Relaxed structures from a DFT study of Sc on Mg's site next to a vacancy of O in MgO (Fm-3m)

They can include metastable forms, forms that only their symmetry keeps from distorting, and reference structures, such as a clean host or a free molecule. Many lattices were held, and may come from another functional. Learned potentials proposed many of the starting structures, and made any amorphous part.

A supercell with the defect (79 Mg, 79 O and 1 Sc atoms, net moment 1 μB), relaxed in HSE06:
159
Lattice="4.2038 8.4076 -8.4076 8.4076 8.4076 4.2038 8.4076 -8.4076 4.2038" pbc="T T T"
Mg 4.197 6.305 -6.307
O 6.305 6.297 -6.296
Mg 6.305 8.372 -6.276
O 8.433 8.405 -6.282
O 8.407 12.608 -6.304
O 8.404 2.103 -4.208
Mg 10.48 2.11 -4.206
O 12.509 2.139 -4.205
O 2.102 4.2 -4.202
Mg 4.204 4.203 -4.205
O 6.306 4.203 -4.203
Mg 8.404 4.21 -4.206
O 10.492 4.218 -4.205
Mg 12.6 4.21 -4.204
O 4.201 6.302 -4.201
Mg 6.304 6.3 -4.196
O 8.405 6.308 -4.201
Mg 10.508 6.307 -4.203
O 12.608 6.309 -4.203
O 6.303 8.405 -4.199
Mg 8.414 8.406 -4.196
O 10.517 8.408 -4.196
Mg 12.613 8.408 -4.201
O 8.409 10.508 -4.201
Mg 10.516 10.509 -4.198
O 12.615 10.51 -4.2
O 10.507 12.607 -4.203
O 12.596 14.704 -4.204
O 8.407 -0.003 -2.102
Mg 10.496 -0.004 -2.097
O 12.586 -0.003 -2.08
O 2.103 2.09 -2.124
Mg 4.241 2.097 -2.114
O 6.322 2.102 -2.11
Mg 8.408 2.104 -2.102
O 10.493 2.103 -2.095
Mg 12.574 2.097 -2.091
O 14.712 2.091 -2.08
O 4.204 4.201 -2.104
Mg 6.311 4.206 -2.1
O 8.408 4.206 -2.102
Mg 10.504 4.206 -2.104
O 12.611 4.201 -2.1
Mg 14.713 4.22 -2.098
O 6.305 6.307 -2.103
Mg 8.408 6.306 -2.102
O 10.51 6.306 -2.101
Mg 12.612 6.306 -2.103
O 14.714 6.308 -2.1
Mg 6.303 8.406 -2.103
O 8.407 8.408 -2.102
Mg 10.513 8.406 -2.102
O 12.615 8.408 -2.101
Mg 14.716 8.408 -2.103
Mg 8.407 10.509 -2.102
O 10.511 10.508 -2.1
Mg 12.615 10.51 -2.102
O 14.714 10.511 -2.104
Mg 10.509 12.61 -2.101
O 12.61 12.61 -2.1
Mg 14.714 12.611 -2.102
Mg 6.315 -2.108 0
O 8.41 -2.107 0.001
Mg 10.508 -2.103 0
Mg 4.248 -0.002 0
O 6.323 -0.005 0.001
Mg 8.41 -0.003 0.003
O 10.502 -0.001 0.006
Mg 12.602 -0.003 0.006
Sc 2.102 1.99 0
O 4.306 2.139 0
Mg 6.336 2.11 0.001
O 8.411 2.103 0.003
Mg 10.503 2.103 0.004
O 12.607 2.102 0.002
Mg 14.711 2.099 0.01
Mg 4.215 4.21 0
O 6.323 4.217 0.001
Mg 8.412 4.21 0.001
O 10.51 4.203 -0.002
Mg 12.61 4.203 0
O 14.713 4.2 -0.003
Mg 16.815 4.201 0
Mg 6.308 6.307 -0.001
O 8.411 6.308 -0.003
Mg 10.511 6.299 -0.009
O 12.614 6.303 -0.003
Mg 14.715 6.305 0
O 16.813 6.301 -0.001
Mg 18.908 6.299 0
Mg 8.401 8.406 -0.008
O 10.512 8.405 -0.005
Mg 12.621 8.405 -0.007
O 14.721 8.407 -0.006
Mg 16.813 8.404 -0.003
O 18.901 8.403 -0.001
Mg 20.977 8.406 -0.001
Mg 10.511 10.507 -0.01
O 12.616 10.509 -0.002
Mg 14.72 10.51 -0.005
O 4.201 -4.202 2.1
Mg 6.3 -4.202 2.101
O 8.409 -4.208 2.099
Mg 10.51 -4.188 2.097
Mg 4.209 -2.102 2.101
O 6.311 -2.104 2.102
Mg 8.408 -2.103 2.104
O 10.509 -2.1 2.1
Mg 12.611 -2.102 2.103
Mg 6.319 -0.003 2.11
O 8.411 -0.001 2.107
Mg 10.507 0 2.103
O 12.609 0 2.101
Mg 4.239 2.097 2.114
O 6.322 2.103 2.112
Mg 8.412 2.103 2.107
O 10.509 2.103 2.103
Mg 12.608 2.102 2.101
O 14.712 2.1 2.1
Mg 6.31 4.206 2.101
O 8.41 4.205 2.103
Mg 10.51 4.203 2.101
O 12.612 4.203 2.1
Mg 14.714 4.203 2.102
O 16.816 4.2 2.102
O 6.3 6.303 2.101
Mg 8.402 6.307 2.102
O 10.511 6.297 2.091
Mg 12.618 6.305 2.102
O 14.719 6.302 2.1
Mg 16.815 6.301 2.102
O 18.911 6.301 2.104
O 8.382 8.405 2.078
Mg 10.51 8.371 2.072
O 12.638 8.405 2.08
Mg 14.726 8.404 2.097
O 10.51 -4.165 4.204
Mg 10.509 -2.095 4.204
O 12.614 -2.099 4.203
O 10.509 0.001 4.203
Mg 12.61 0 4.2
O 14.706 0 4.195
Mg 10.509 2.104 4.203
O 12.607 2.103 4.199
Mg 14.707 2.101 4.198
O 16.814 2.101 4.201
Mg 8.407 4.204 4.204
O 10.51 4.208 4.204
Mg 12.612 4.204 4.203
O 14.716 4.2 4.203
Mg 16.816 4.201 4.203
Mg 10.509 6.312 4.203
O 12.627 6.295 4.204
Mg 12.611 -2.104 6.304
O 12.609 -0.001 6.301
Mg 14.7 -0.003 6.298
Mg 12.607 2.104 6.3
O 14.697 2.103 6.295
Mg 16.78 2.097 6.294
